Calculated properties

Within DFT-PBEsol, ordered Hf0.6Zr0.4N (#166) (biaxial ε_∥ = -1.5%, (0001) plane) is found to have an atomic volume of 11.3 Å3/atom.